Relaxed structures from a DFT study of P at the coincidence interface of Mo(110) with N-terminated wurtzite AlN(000-1)

They can include metastable forms and reference structures, such as a clean host or a free molecule. Learned potentials proposed many of the starting structures, and made any amorphous part.

A periodic cell (Al40Mo71N40P), relaxed in r2SCAN with the first 32 atoms held:
152
Lattice="-2.7286 7.7175 0 -10.9142 0 0 -1.0442 -0.6612 23.7837" pbc="T T T"
N -10.884 4.419 20.343
N -5.427 4.419 20.343
N -8.123 -0.19 20.369
N -2.667 -0.19 20.369
N -10.875 1.337 20.422
N -5.418 1.337 20.422
N -8.164 2.907 20.392
N -2.707 2.907 20.392
N -13.583 5.993 20.377
N -8.126 5.993 20.377
Al -9.059 1.349 21.027
Al -3.602 1.349 21.027
Al -11.819 2.879 21.017
Al -6.362 2.879 21.017
Al -9.093 4.477 21.002
Al -3.636 4.477 21.002
Al -11.752 5.965 21.004
Al -6.295 5.965 21.004
Al -11.789 -0.212 21.061
Al -6.333 -0.212 21.061
Mo -10.664 1.088 23.52
Mo -5.207 1.088 23.52
Mo -7.94 1.014 23.633
Mo -2.483 1.014 23.633
Mo -8.805 3.602 23.628
Mo -3.348 3.602 23.628
Mo -9.786 6.134 23.608
Mo -4.329 6.134 23.608
Mo -11.526 3.683 23.651
Mo -6.069 3.683 23.651
Mo -12.526 6.201 23.652
Mo -7.07 6.201 23.652
Mo -10.528 0.435 2.027
Mo -7.81 0.434 1.998
Mo -5.074 0.431 2.019
Mo -2.357 0.431 2.007
Mo -11.421 2.988 2.009
Mo -8.709 2.986 2.021
Mo -5.958 2.988 2.015
Mo -3.252 2.984 2.022
Mo -12.35 5.566 2.035
Mo -9.612 5.578 2.044
Mo -6.893 5.563 2.035
Mo -4.149 5.58 2.036
Mo -7.8 4.28 4.25
Mo -2.341 4.282 4.249
Mo -8.711 6.861 4.248
Mo -3.257 6.859 4.245
Mo -9.624 1.71 4.255
Mo -6.891 1.71 4.26
Mo -4.15 1.708 4.254
Mo -1.433 1.713 4.256
Mo -10.523 4.28 4.258
Mo -5.064 4.275 4.26
Mo -11.442 6.857 4.26
Mo -5.974 6.852 4.264
Mo -10.525 0.421 6.486
Mo -7.801 0.419 6.48
Mo -5.075 0.421 6.486
Mo -2.346 0.423 6.484
Mo -11.444 2.995 6.467
Mo -8.704 2.995 6.496
Mo -5.983 2.989 6.463
Mo -3.239 2.993 6.491
Mo -12.351 5.564 6.467
Mo -9.625 5.566 6.491
Mo -6.891 5.557 6.477
Mo -4.163 5.562 6.487
Mo -9.657 1.714 8.7
Mo -6.936 1.688 8.733
Mo -4.183 1.692 8.704
Mo -1.47 1.682 8.716
Mo -10.533 4.287 8.697
Mo -7.797 4.268 8.687
Mo -5.048 4.268 8.691
P -2.268 4.25 8.664
Mo -8.679 6.828 8.721
Mo -3.235 6.826 8.687
Mo -11.425 6.87 8.736
Mo -5.961 6.851 8.721
Mo -4.106 5.434 10.783
Mo -12.245 5.545 10.812
Mo -10.625 0.37 10.887
Mo -5.154 0.379 10.889
Mo -2.283 0.428 10.875
Mo -7.748 0.453 10.855
Mo -3.331 2.897 10.891
Mo -11.594 2.99 10.895
Mo -8.874 2.96 10.897
Mo -6.101 2.989 10.896
Mo -9.583 5.47 10.891
Mo -6.706 5.587 10.904
N -9.024 1.352 12.747
N -3.573 1.357 12.716
N -6.366 -0.165 12.818
N -0.901 -0.142 12.832
N -9.083 4.416 12.862
N -3.619 4.423 12.851
N -11.765 2.909 13.023
N -6.309 2.907 13.021
N -11.818 5.971 12.953
N -6.389 5.965 13.017
Al -13.624 5.985 13.441
Al -8.169 -0.204 13.495
Al -2.705 -0.209 13.496
Al -10.858 1.378 13.488
Al -5.409 1.37 13.482
Al -8.102 2.901 13.518
Al -2.649 2.912 13.513
Al -10.879 4.447 13.51
Al -5.408 4.444 13.508
Al -8.182 5.977 13.487
N -8.141 -0.174 15.377
N -2.684 -0.169 15.377
N -10.845 1.346 15.38
N -5.39 1.34 15.373
N -8.149 2.896 15.397
N -2.693 2.895 15.393
N -10.865 4.449 15.413
N -5.402 4.446 15.414
N -13.617 5.992 15.357
N -8.171 5.989 15.383
Al -6.336 -0.185 15.991
Al -0.873 -0.186 15.981
Al -9.061 1.357 16.011
Al -3.604 1.357 16.01
Al -11.785 2.893 15.979
Al -6.325 2.893 15.979
Al -9.069 4.446 16.003
Al -3.605 4.452 15.993
Al -11.804 5.991 15.97
Al -6.345 5.989 15.966
N -11.796 -0.186 17.872
N -6.34 -0.184 17.877
N -9.076 1.356 17.898
N -3.619 1.357 17.897
N -11.805 2.882 17.879
N -6.347 2.881 17.879
N -9.067 4.446 17.888
N -3.607 4.448 17.882
N -11.801 5.992 17.865
N -6.344 5.992 17.863
Al -8.142 -0.19 18.484
Al -2.684 -0.19 18.482
Al -10.881 1.346 18.505
Al -5.423 1.347 18.507
Al -8.154 2.903 18.494
Al -2.698 2.904 18.493
Al -10.886 4.437 18.461
Al -5.426 4.438 18.459
Al -13.6 5.993 18.484
Al -8.143 5.993 18.484

A periodic cell (Al40Mo72N40P), relaxed in r2SCAN with the first 32 atoms held:
153
Lattice="-2.7286 7.7175 0 -10.9142 0 0 -1.0442 -0.6612 23.7837" pbc="T T T"
N -10.884 4.419 20.343
N -5.427 4.419 20.343
N -8.123 -0.19 20.369
N -2.667 -0.19 20.369
N -10.875 1.337 20.422
N -5.418 1.337 20.422
N -8.164 2.907 20.392
N -2.707 2.907 20.392
N -13.583 5.993 20.377
N -8.126 5.993 20.377
Al -9.059 1.349 21.027
Al -3.602 1.349 21.027
Al -11.819 2.879 21.017
Al -6.362 2.879 21.017
Al -9.093 4.477 21.002
Al -3.636 4.477 21.002
Al -11.752 5.965 21.004
Al -6.295 5.965 21.004
Al -11.789 -0.212 21.061
Al -6.333 -0.212 21.061
Mo -10.664 1.088 23.52
Mo -5.207 1.088 23.52
Mo -7.94 1.014 23.633
Mo -2.483 1.014 23.633
Mo -8.805 3.602 23.628
Mo -3.348 3.602 23.628
Mo -9.786 6.134 23.608
Mo -4.329 6.134 23.608
Mo -11.526 3.683 23.651
Mo -6.069 3.683 23.651
Mo -12.526 6.201 23.652
Mo -7.07 6.201 23.652
Mo -10.515 0.44 2
Mo -7.801 0.431 1.98
Mo -5.059 0.438 2
Mo -2.339 0.432 1.978
Mo -11.407 2.991 1.992
Mo -8.699 2.986 1.996
Mo -5.953 2.99 1.988
Mo -3.239 2.985 1.996
Mo -12.34 5.565 2.012
Mo -9.598 5.581 2.02
Mo -6.884 5.566 2.01
Mo -4.136 5.582 2.019
Mo -9.594 1.707 4.214
Mo -6.872 1.713 4.212
Mo -4.134 1.709 4.2
Mo -1.409 1.713 4.22
Mo -10.5 4.278 4.22
Mo -7.779 4.282 4.208
Mo -5.041 4.277 4.216
Mo -2.311 4.279 4.218
Mo -11.42 6.859 4.218
Mo -8.693 6.864 4.208
Mo -5.959 6.86 4.214
Mo -3.23 6.86 4.209
Mo -10.495 0.431 6.44
Mo -7.773 0.426 6.434
Mo -5.038 0.433 6.42
Mo -2.31 0.433 6.43
Mo -11.396 2.989 6.437
Mo -8.68 2.996 6.435
Mo -5.946 2.996 6.399
Mo -3.209 2.995 6.443
Mo -12.302 5.558 6.424
Mo -9.597 5.574 6.431
Mo -6.849 5.575 6.396
Mo -4.13 5.565 6.417
Mo -6.85 1.734 8.626
Mo -4.141 1.716 8.642
Mo -2.293 4.245 8.638
Mo -7.718 4.342 8.566
Mo -5.028 4.293 8.633
Mo -3.228 6.789 8.576
Mo -8.643 6.862 8.614
Mo -9.602 1.714 8.695
Mo -1.401 1.689 8.693
Mo -10.465 4.29 8.66
Mo -11.413 6.835 8.655
Mo -5.941 6.885 8.66
Mo -7.63 0.41 10.658
Mo -10.838 0.04 10.804
Mo -3.304 2.971 10.839
Mo -8.489 3.406 10.757
Mo -4.078 5.399 10.83
Mo -5.052 0.44 10.878
Mo -2.372 0.476 10.851
Mo -11.465 2.96 10.88
Mo -6.002 3.005 10.863
Mo -12.151 5.519 10.877
Mo -9.554 5.651 10.896
Mo -6.693 5.672 10.865
P -9.412 1.563 11.684
N -6.414 -0.154 12.834
N -3.622 1.337 12.773
N -0.954 -0.183 12.903
N -3.654 4.42 12.868
N -9.08 4.468 12.905
N -6.366 2.917 13.009
N -11.849 5.957 13.001
N -6.408 5.969 13.003
N -11.815 2.893 13.061
N -9.158 1.404 13.367
Al -2.751 -0.22 13.528
Al -5.464 1.377 13.503
Al -2.699 2.906 13.537
Al -10.893 4.423 13.539
Al -5.449 4.447 13.518
Al -13.656 5.972 13.498
Al -8.194 6.012 13.515
Al -8.187 -0.225 13.571
Al -8.134 2.988 13.641
Al -11.034 1.338 13.672
N -2.72 -0.178 15.411
N -5.427 1.353 15.394
N -2.732 2.897 15.417
N -10.885 4.439 15.445
N -5.429 4.451 15.425
N -13.642 5.988 15.403
N -8.186 6.007 15.409
N -8.153 -0.194 15.452
N -10.943 1.339 15.526
N -8.15 2.94 15.501
Al -6.355 -0.177 16.026
Al -0.924 -0.21 16.049
Al -9.098 1.364 16.014
Al -3.637 1.356 16.025
Al -11.834 2.906 16.038
Al -6.338 2.905 16.026
Al -3.636 4.449 16.015
Al -9.092 4.471 16.048
Al -11.824 5.983 16.007
Al -6.372 5.987 15.994
N -6.349 -0.178 17.904
N -0.907 -0.201 17.92
N -9.093 1.36 17.912
N -3.635 1.355 17.91
N -11.831 2.894 17.922
N -6.352 2.884 17.912
N -3.627 4.445 17.898
N -9.087 4.459 17.921
N -11.82 5.991 17.892
N -6.361 5.988 17.883
Al -8.158 -0.184 18.486
Al -2.705 -0.192 18.496
Al -10.897 1.346 18.506
Al -5.433 1.349 18.521
Al -8.17 2.905 18.495
Al -2.719 2.904 18.506
Al -10.902 4.442 18.479
Al -5.439 4.44 18.473
Al -13.615 5.986 18.499
Al -8.157 5.998 18.498

A slab (Al40Mo72N40P, net moment 3.3 μB), relaxed in r2SCAN with the first 32 atoms held:
153
Lattice="-2.7286 7.7175 0 -10.9142 0 0 0 0 34.56" pbc="T T F"
N -8.164 2.907 13.831
N -2.707 2.907 13.831
N -10.884 4.419 13.782
N -5.427 4.419 13.782
N -8.126 5.993 13.817
N -2.669 5.993 13.817
N -10.852 7.528 13.809
N -5.396 7.528 13.809
N -10.875 1.337 13.861
N -5.418 1.337 13.861
Al -9.093 4.477 14.441
Al -3.636 4.477 14.441
Al -11.752 5.965 14.443
Al -6.295 5.965 14.443
Al -9.059 1.349 14.467
Al -3.602 1.349 14.467
Al -11.819 2.879 14.457
Al -6.362 2.879 14.457
Al -9.062 7.506 14.5
Al -3.604 7.506 14.5
Mo -10.664 1.088 16.959
Mo -5.207 1.088 16.959
Mo -9.786 6.134 17.048
Mo -4.329 6.134 17.048
Mo -7.94 1.014 17.072
Mo -2.483 1.014 17.072
Mo -8.805 3.602 17.067
Mo -3.348 3.602 17.067
Mo -11.526 3.683 17.09
Mo -6.069 3.683 17.09
Mo -12.526 6.201 17.091
Mo -7.07 6.201 17.091
P -9.969 5.991 5.414
N -9.21 4.668 6.379
N -11.553 6.004 6.394
N -9.206 7.333 6.376
N -6.384 2.885 6.483
N -3.664 1.301 6.585
N -9.095 1.417 6.555
N -11.83 2.9 6.568
N -3.581 4.439 6.574
N -6.342 5.961 6.554
N -3.565 7.511 6.585
Al -5.543 1.312 6.814
Al -8.184 2.965 6.806
Al -2.544 5.974 6.845
Al -10.866 1.422 6.943
Al -5.466 4.415 6.901
Al -2.66 2.854 6.971
Al -5.42 7.442 6.958
Al -10.932 4.349 7.1
Al -8.049 5.993 7.084
Al -10.94 7.665 7.083
N -5.435 1.299 8.8
N -8.171 2.963 8.836
N -2.637 5.976 8.805
N -10.879 1.341 8.913
N -2.724 2.878 8.904
N -5.384 4.426 8.882
N -5.39 7.536 8.896
N -10.878 4.44 8.974
N -8.144 5.99 8.955
N -10.873 7.552 8.954
Al -6.348 2.885 9.33
Al -3.64 1.335 9.421
Al -9.076 1.409 9.406
Al -11.822 2.867 9.425
Al -3.602 4.441 9.411
Al -6.31 5.971 9.403
Al -3.586 7.519 9.419
Al -9.064 4.452 9.481
Al -11.782 5.998 9.471
Al -9.067 7.527 9.47
N -6.35 2.875 11.312
N -3.605 4.452 11.337
N -6.332 5.983 11.337
N -3.604 7.514 11.34
N -3.634 1.347 11.352
N -9.077 1.373 11.354
N -11.82 2.876 11.361
N -9.071 4.449 11.381
N -11.805 5.993 11.366
N -9.067 7.534 11.368
Al -10.879 1.343 11.9
Al -5.428 1.353 11.916
Al -8.148 2.904 11.903
Al -2.709 2.897 11.897
Al -10.891 4.427 11.884
Al -5.426 4.425 11.86
Al -8.133 5.993 11.9
Al -2.69 5.986 11.915
Al -10.876 7.544 11.897
Al -5.411 7.524 11.889
Mo -9.752 2.329 19.231
Mo -7.005 2.326 19.226
Mo -4.295 2.329 19.231
Mo -1.548 2.326 19.226
Mo -7.94 4.907 19.246
Mo -2.482 4.907 19.246
Mo -11.582 7.489 19.214
Mo -8.84 7.492 19.232
Mo -6.125 7.488 19.214
Mo -3.383 7.492 19.232
Mo -10.651 4.918 19.254
Mo -5.194 4.918 19.254
Mo -10.658 1.049 21.461
Mo -5.201 1.049 21.461
Mo -7.931 1.052 21.461
Mo -2.473 1.052 21.461
Mo -11.569 3.624 21.467
Mo -8.837 3.618 21.464
Mo -6.112 3.624 21.466
Mo -3.38 3.618 21.464
Mo -12.481 6.197 21.467
Mo -9.754 6.201 21.463
Mo -7.024 6.197 21.467
Mo -4.297 6.201 21.463
Mo -9.748 2.339 23.698
Mo -7.021 2.336 23.695
Mo -4.291 2.339 23.698
Mo -1.564 2.336 23.695
Mo -10.659 4.907 23.699
Mo -7.932 4.913 23.697
Mo -5.202 4.907 23.699
Mo -2.475 4.913 23.697
Mo -11.569 7.484 23.696
Mo -8.842 7.483 23.696
Mo -6.112 7.484 23.696
Mo -3.385 7.483 23.696
Mo -10.66 1.052 25.938
Mo -7.931 1.051 25.939
Mo -5.203 1.052 25.938
Mo -2.474 1.051 25.939
Mo -11.57 3.625 25.938
Mo -8.84 3.622 25.939
Mo -6.112 3.625 25.938
Mo -3.383 3.622 25.939
Mo -12.48 6.196 25.937
Mo -9.75 6.197 25.939
Mo -7.022 6.196 25.937
Mo -4.293 6.197 25.939
Mo -9.751 2.34 28.063
Mo -7.021 2.338 28.063
Mo -4.294 2.34 28.063
Mo -1.564 2.338 28.063
Mo -10.659 4.909 28.063
Mo -7.931 4.911 28.064
Mo -5.202 4.909 28.063
Mo -2.474 4.911 28.064
Mo -11.57 7.483 28.063
Mo -8.84 7.481 28.063
Mo -6.113 7.483 28.063
Mo -3.383 7.481 28.063

A slab (Al40Mo72N40P, net moment 3.3 μB), relaxed in r2SCAN with the first 32 atoms held:
153
Lattice="-2.7286 7.7175 0 -10.9142 0 0 0 0 34.56" pbc="T T F"
N -8.164 2.907 13.831
N -2.707 2.907 13.831
N -10.884 4.419 13.782
N -5.427 4.419 13.782
N -8.126 5.993 13.817
N -2.669 5.993 13.817
N -10.852 7.528 13.809
N -5.396 7.528 13.809
N -10.875 1.337 13.861
N -5.418 1.337 13.861
Al -9.093 4.477 14.441
Al -3.636 4.477 14.441
Al -11.752 5.965 14.443
Al -6.295 5.965 14.443
Al -9.059 1.349 14.467
Al -3.602 1.349 14.467
Al -11.819 2.879 14.457
Al -6.362 2.879 14.457
Al -9.062 7.506 14.5
Al -3.604 7.506 14.5
Mo -10.664 1.088 16.959
Mo -5.207 1.088 16.959
Mo -9.786 6.134 17.048
Mo -4.329 6.134 17.048
Mo -7.94 1.014 17.072
Mo -2.483 1.014 17.072
Mo -8.805 3.602 17.067
Mo -3.348 3.602 17.067
Mo -11.526 3.683 17.09
Mo -6.069 3.683 17.09
Mo -12.526 6.201 17.091
Mo -7.07 6.201 17.091
P -4.52 2.906 5.414
N -3.751 1.582 6.38
N -6.093 2.919 6.389
N -3.751 4.25 6.381
N -3.656 7.516 6.477
N -9.037 1.353 6.576
N -11.801 2.875 6.574
N -9.027 4.424 6.552
N -11.848 5.927 6.59
N -6.367 6.051 6.59
N -9.099 7.53 6.577
Al -8.032 2.92 6.84
Al -2.813 5.944 6.815
Al -5.451 7.612 6.813
Al -10.919 1.322 6.902
Al -10.837 4.358 6.942
Al -8.169 6.017 6.927
Al -10.847 7.485 6.971
Al -5.478 1.267 7.101
Al -2.601 2.91 7.093
Al -5.48 4.563 7.099
N -8.089 2.873 8.818
N -2.711 5.93 8.799
N -5.441 7.595 8.835
N -10.839 1.341 8.876
N -10.86 4.44 8.901
N -8.146 5.978 8.917
N -10.909 7.507 8.903
N -5.417 1.356 8.97
N -2.69 2.9 8.963
N -5.42 4.458 8.966
Al -3.615 7.519 9.329
Al -9.058 1.352 9.418
Al -11.769 2.878 9.412
Al -9.044 4.426 9.387
Al -11.824 5.961 9.412
Al -6.349 6.04 9.407
Al -9.088 7.503 9.421
Al -3.613 1.362 9.489
Al -6.333 2.898 9.482
Al -3.611 4.441 9.475
N -9.065 4.429 11.332
N -11.813 5.978 11.337
N -6.339 6.005 11.343
N -3.611 7.519 11.3
N -9.07 1.357 11.351
N -3.62 1.356 11.394
N -11.8 2.876 11.353
N -6.356 2.888 11.384
N -3.614 4.449 11.373
N -9.08 7.522 11.351
Al -10.879 1.334 11.887
Al -5.431 1.336 11.917
Al -8.164 2.899 11.917
Al -2.691 2.904 11.909
Al -10.88 4.428 11.868
Al -5.434 4.449 11.883
Al -8.146 5.984 11.881
Al -2.692 5.997 11.901
Al -10.878 7.522 11.889
Al -5.402 7.53 11.896
Mo -9.751 2.329 19.231
Mo -7.005 2.326 19.226
Mo -4.294 2.329 19.231
Mo -1.548 2.326 19.226
Mo -7.94 4.907 19.246
Mo -2.482 4.907 19.246
Mo -11.582 7.489 19.214
Mo -8.84 7.492 19.231
Mo -6.125 7.489 19.214
Mo -3.383 7.492 19.231
Mo -10.651 4.918 19.253
Mo -5.194 4.918 19.253
Mo -10.658 1.05 21.461
Mo -5.201 1.05 21.461
Mo -7.93 1.052 21.461
Mo -2.473 1.052 21.461
Mo -11.569 3.624 21.466
Mo -8.837 3.618 21.464
Mo -6.112 3.624 21.466
Mo -3.38 3.618 21.464
Mo -12.481 6.197 21.467
Mo -9.754 6.201 21.463
Mo -7.024 6.197 21.467
Mo -4.296 6.201 21.463
Mo -9.748 2.339 23.698
Mo -7.021 2.336 23.695
Mo -4.291 2.339 23.698
Mo -1.564 2.336 23.695
Mo -10.659 4.907 23.699
Mo -7.932 4.913 23.697
Mo -5.202 4.907 23.699
Mo -2.475 4.913 23.697
Mo -11.569 7.484 23.696
Mo -8.842 7.484 23.696
Mo -6.112 7.484 23.696
Mo -3.385 7.484 23.696
Mo -10.66 1.052 25.938
Mo -7.931 1.051 25.939
Mo -5.203 1.052 25.938
Mo -2.474 1.051 25.939
Mo -11.569 3.626 25.938
Mo -8.84 3.622 25.938
Mo -6.112 3.626 25.938
Mo -3.383 3.622 25.938
Mo -12.479 6.196 25.937
Mo -9.75 6.197 25.939
Mo -7.022 6.196 25.937
Mo -4.293 6.197 25.939
Mo -9.751 2.34 28.063
Mo -7.021 2.338 28.063
Mo -4.293 2.34 28.063
Mo -1.564 2.338 28.063
Mo -10.659 4.909 28.063
Mo -7.931 4.911 28.064
Mo -5.202 4.909 28.063
Mo -2.474 4.911 28.064
Mo -11.57 7.483 28.063
Mo -8.84 7.481 28.063
Mo -6.113 7.483 28.063
Mo -3.383 7.481 28.063

A slab (Al40Mo72N40P, net moment 6.3 μB), relaxed in r2SCAN with the first 32 atoms held:
153
Lattice="-2.7286 7.7175 0 -10.9142 0 0 0 0 34.56" pbc="T T F"
N -8.164 2.907 13.831
N -2.707 2.907 13.831
N -10.884 4.419 13.782
N -5.427 4.419 13.782
N -8.126 5.993 13.817
N -2.669 5.993 13.817
N -10.852 7.528 13.809
N -5.396 7.528 13.809
N -10.875 1.337 13.861
N -5.418 1.337 13.861
Al -9.093 4.477 14.441
Al -3.636 4.477 14.441
Al -11.752 5.965 14.443
Al -6.295 5.965 14.443
Al -9.059 1.349 14.467
Al -3.602 1.349 14.467
Al -11.819 2.879 14.457
Al -6.362 2.879 14.457
Al -9.062 7.506 14.5
Al -3.604 7.506 14.5
Mo -10.664 1.088 16.959
Mo -5.207 1.088 16.959
Mo -9.786 6.134 17.048
Mo -4.329 6.134 17.048
Mo -7.94 1.014 17.072
Mo -2.483 1.014 17.072
Mo -8.805 3.602 17.067
Mo -3.348 3.602 17.067
Mo -11.526 3.683 17.09
Mo -6.069 3.683 17.09
Mo -12.526 6.201 17.091
Mo -7.07 6.201 17.091
N -11.808 2.896 6.503
N -6.351 2.896 6.503
N -9.079 7.528 6.5
N -3.622 7.528 6.5
N -9.083 1.353 6.619
N -3.626 1.353 6.619
N -9.078 4.442 6.627
N -3.621 4.442 6.627
N -11.805 5.981 6.627
N -6.348 5.981 6.627
Al -10.947 1.353 6.898
Al -5.49 1.353 6.898
Al -8.089 2.896 6.956
Al -2.632 2.896 6.956
Al -10.915 4.376 6.963
Al -5.458 4.377 6.964
Al -8.186 6.046 6.956
Al -2.729 6.047 6.956
Al -10.817 7.528 6.954
Al -5.359 7.528 6.954
N -10.861 1.353 8.888
N -5.403 1.353 8.888
N -8.159 2.893 8.902
N -2.702 2.893 8.902
N -10.865 4.452 8.907
N -5.408 4.452 8.907
N -8.134 5.968 8.897
N -2.677 5.968 8.897
N -10.886 7.531 8.899
N -5.429 7.531 8.899
Al -9.081 1.353 9.441
Al -3.624 1.353 9.441
Al -11.793 2.887 9.399
Al -6.336 2.887 9.399
Al -9.064 4.439 9.443
Al -3.607 4.439 9.443
Al -11.794 5.987 9.441
Al -6.337 5.987 9.441
Al -9.06 7.531 9.393
Al -3.603 7.531 9.393
N -11.809 2.884 11.345
N -6.352 2.884 11.345
N -9.069 7.527 11.333
N -3.612 7.527 11.333
N -9.077 1.354 11.368
N -3.62 1.354 11.368
N -9.072 4.445 11.358
N -3.615 4.445 11.358
N -11.799 5.987 11.354
N -6.342 5.987 11.354
Al -10.883 1.344 11.901
Al -5.426 1.344 11.901
Al -8.156 2.9 11.903
Al -2.699 2.9 11.903
Al -10.887 4.43 11.88
Al -5.43 4.431 11.88
Al -8.147 5.992 11.896
Al -2.69 5.992 11.896
Al -10.867 7.529 11.895
Al -5.41 7.529 11.895
Mo -9.751 2.328 19.233
Mo -7.005 2.327 19.224
Mo -4.293 2.33 19.232
Mo -1.548 2.325 19.226
Mo -7.94 4.908 19.247
Mo -2.481 4.907 19.245
Mo -11.583 7.488 19.212
Mo -8.84 7.494 19.233
Mo -6.126 7.49 19.214
Mo -3.384 7.491 19.232
Mo -10.65 4.918 19.254
Mo -5.196 4.918 19.252
Mo -5.204 1.048 21.462
Mo -10.655 1.052 21.461
Mo -7.93 1.052 21.464
Mo -2.473 1.052 21.459
Mo -11.568 3.624 21.468
Mo -8.835 3.617 21.465
Mo -6.112 3.625 21.467
Mo -3.383 3.616 21.463
Mo -12.479 6.197 21.468
Mo -9.755 6.202 21.464
Mo -7.024 6.198 21.469
Mo -4.293 6.203 21.461
Mo -9.746 2.338 23.706
Mo -7.021 2.337 23.695
Mo -4.286 2.336 23.69
Mo -1.561 2.334 23.695
Mo -10.65 4.903 23.697
Mo -7.941 4.918 23.695
Mo -5.208 4.906 23.701
Mo -2.469 4.916 23.699
Mo -11.569 7.484 23.696
Mo -8.844 7.485 23.704
Mo -6.115 7.487 23.697
Mo -3.39 7.488 23.688
Mo -7.93 1.052 25.941
Mo -2.474 1.052 25.937
Mo -11.551 3.611 25.948
Mo -3.381 3.615 25.936
Mo -6.097 3.655 25.902
Mo -12.494 6.168 25.901
Mo -7.04 6.211 25.947
Mo -4.294 6.205 25.936
Mo -10.65 1.042 25.95
Mo -5.213 1.062 25.95
Mo -8.828 3.62 25.951
Mo -9.761 6.201 25.951
Mo -5.198 4.912 28.044
Mo -2.476 4.909 28.044
Mo -4.276 2.344 28.061
Mo -1.544 2.326 28.061
Mo -6.96 2.419 28.09
Mo -10.642 4.883 28.06
Mo -7.947 4.938 28.06
Mo -11.63 7.403 28.089
Mo -6.131 7.496 28.06
Mo -3.399 7.478 28.061
Mo -9.714 2.31 28.152
Mo -8.877 7.513 28.152
P -7.932 1.053 29.77

A slab (Al40Mo71N40P, net moment 3.3 μB), relaxed in r2SCAN with the first 32 atoms held:
152
Lattice="-2.7286 7.7175 0 -10.9142 0 0 0 0 34.56" pbc="T T F"
N -8.164 2.907 13.831
N -2.707 2.907 13.831
N -10.884 4.419 13.782
N -5.427 4.419 13.782
N -8.126 5.993 13.817
N -2.669 5.993 13.817
N -10.852 7.528 13.809
N -5.396 7.528 13.809
N -10.875 1.337 13.861
N -5.418 1.337 13.861
Al -9.093 4.477 14.441
Al -3.636 4.477 14.441
Al -11.752 5.965 14.443
Al -6.295 5.965 14.443
Al -9.059 1.349 14.467
Al -3.602 1.349 14.467
Al -11.819 2.879 14.457
Al -6.362 2.879 14.457
Al -9.062 7.506 14.5
Al -3.604 7.506 14.5
Mo -10.664 1.088 16.959
Mo -5.207 1.088 16.959
Mo -9.786 6.134 17.048
Mo -4.329 6.134 17.048
Mo -7.94 1.014 17.072
Mo -2.483 1.014 17.072
Mo -8.805 3.602 17.067
Mo -3.348 3.602 17.067
Mo -11.526 3.683 17.09
Mo -6.069 3.683 17.09
Mo -12.526 6.201 17.091
Mo -7.07 6.201 17.091
P -4.51 2.905 5.413
N -3.751 1.58 6.375
N -6.098 2.915 6.391
N -3.749 4.245 6.38
N -3.655 7.515 6.481
N -9.037 1.351 6.571
N -11.802 2.873 6.551
N -9.024 4.422 6.589
N -11.85 5.929 6.589
N -6.365 6.045 6.563
N -9.1 7.529 6.565
Al -8.002 2.885 6.848
Al -2.815 5.941 6.814
Al -5.455 7.595 6.807
Al -10.923 1.328 6.896
Al -8.138 6.05 6.943
Al -10.88 4.352 6.962
Al -10.845 7.483 6.968
Al -5.474 1.261 7.094
Al -2.594 2.903 7.087
Al -5.484 4.572 7.086
N -8.096 2.885 8.81
N -2.709 5.928 8.799
N -5.44 7.597 8.835
N -10.839 1.341 8.873
N -10.85 4.441 8.901
N -8.154 5.97 8.913
N -10.909 7.51 8.902
N -5.419 1.354 8.965
N -2.688 2.9 8.96
N -5.418 4.456 8.959
Al -3.616 7.52 9.326
Al -9.062 1.351 9.416
Al -11.77 2.874 9.41
Al -9.045 4.43 9.419
Al -11.824 5.965 9.414
Al -6.346 6.038 9.397
Al -9.089 7.503 9.421
Al -3.612 1.362 9.486
Al -6.328 2.901 9.477
Al -3.611 4.438 9.471
N -9.069 1.359 11.349
N -9.065 4.429 11.343
N -11.812 5.977 11.336
N -6.34 6.005 11.337
N -9.08 7.521 11.35
N -3.61 7.519 11.299
N -3.621 1.357 11.392
N -11.799 2.877 11.351
N -6.358 2.888 11.379
N -3.615 4.449 11.371
Al -10.879 1.334 11.888
Al -5.43 1.336 11.917
Al -8.163 2.897 11.922
Al -2.692 2.904 11.909
Al -10.882 4.428 11.874
Al -5.434 4.449 11.882
Al -8.143 5.987 11.886
Al -2.693 5.996 11.901
Al -10.877 7.522 11.89
Al -5.402 7.53 11.894
Mo -9.751 2.329 19.236
Mo -7.003 2.325 19.226
Mo -4.295 2.329 19.232
Mo -1.55 2.327 19.226
Mo -7.938 4.905 19.244
Mo -2.481 4.907 19.245
Mo -11.584 7.487 19.215
Mo -8.842 7.492 19.231
Mo -6.127 7.487 19.217
Mo -3.384 7.494 19.23
Mo -10.65 4.918 19.254
Mo -5.193 4.919 19.257
Mo -7.925 1.046 21.465
Mo -10.661 1.051 21.459
Mo -5.2 1.051 21.468
Mo -2.475 1.053 21.46
Mo -11.574 3.628 21.471
Mo -8.835 3.615 21.462
Mo -6.11 3.621 21.466
Mo -3.382 3.615 21.471
Mo -12.482 6.201 21.459
Mo -9.751 6.197 21.455
Mo -7.029 6.2 21.472
Mo -4.292 6.197 21.467
Mo -9.749 2.338 23.683
Mo -7.021 2.338 23.696
Mo -4.291 2.337 23.711
Mo -1.565 2.332 23.696
Mo -10.659 4.91 23.684
Mo -7.93 4.915 23.698
Mo -5.205 4.905 23.695
Mo -2.479 4.899 23.712
Mo -11.57 7.479 23.681
Mo -8.837 7.495 23.712
Mo -6.108 7.484 23.692
Mo -3.387 7.48 23.696
Mo -10.659 1.047 25.917
Mo -7.946 1.059 25.941
Mo -2.497 1.067 25.946
Mo -11.555 3.615 25.939
Mo -8.842 3.625 25.918
Mo -6.089 3.607 25.945
Mo -12.484 6.186 25.94
Mo -9.746 6.204 25.941
Mo -7.011 6.192 25.916
Mo -4.304 6.198 25.917
Mo -5.191 1.048 25.95
Mo -3.395 3.623 25.953
Mo -7.081 2.305 28.012
Mo -1.504 2.365 28.015
Mo -2.457 4.957 28.007
Mo -8.857 7.432 28.006
Mo -9.752 2.339 28.069
Mo -10.622 4.907 28.052
Mo -7.925 4.866 28.056
Mo -5.266 5.006 28.054
Mo -6.048 7.384 28.054
Mo -11.608 7.483 28.052
Mo -3.39 7.524 28.055
